First-principles data

the transition state in the aqueous cleavage of the Mo-O bond of MoO2(OH)-OMoO2OH (a cluster model of MoO3) by OH⁻, 6 further explicit waters, etchant at 1 mol/L, hydrolysis; at this point: Mo-O breaks by ωB97M-V/SMD//B3LYP-D4 -> Wiberg bond order between the central Mo and the leaving O 0.07, IAO charge on the central Mo atom 1.89 e, IAO charge q(O) of the leaving atom -0.80 e